Ti2PtAs2 in P6_3/mmc | DFT-r2SCAN | wavelength (dip in reflectance) 400 nm | reflectance (dip in reflectance) 38 %
Sc4Os7Ge6 in Im-3m | DFT-r2SCAN | wavelength (dip in reflectance) 510 nm | reflectance (dip in reflectance) 43 %
Zr4AuInC2 in P-6m2 | DFT-r2SCAN | wavelength (dip in reflectance) 480 nm | reflectance (dip in reflectance) 41 %
UB12 in Fm-3m | DFT-r2SCAN | wavelength (dip in reflectance) 630 nm | reflectance (dip in reflectance) 39 %
Ti4Nb4Zn in I4/mmm | DFT-r2SCAN | wavelength (dip in reflectance) 410 nm | reflectance (dip in reflectance) 52 %
WCrPt6 in P4/mmm | DFT-r2SCAN | wavelength (dip in reflectance) 600 nm | reflectance (dip in reflectance) 59 %
HfZrBiP in P-6m2 | DFT-r2SCAN | wavelength (dip in reflectance) 460 nm | reflectance (dip in reflectance) 44 %
PtRhSe4 in P2/m | r2SCAN+rVV10 | wavelength (dip in reflectance) 720 nm | reflectance (dip in reflectance) 47 %
V2AuGa in P4/mmm | DFT-r2SCAN | wavelength (dip in reflectance) 670 nm | reflectance (dip in reflectance) 45 %
VRu3 in P6_3/mmc | DFT-r2SCAN | wavelength (dip in reflectance) 720 nm | reflectance (dip in reflectance) 64 %
Ta3RuRh2 in Imma | DFT-r2SCAN | wavelength (dip in reflectance) 690 nm | reflectance (dip in reflectance) 49 %
SmCoC2 in Amm2 | DFT-r2SCAN | wavelength (dip in reflectance) 610 nm | reflectance (dip in reflectance) 33 %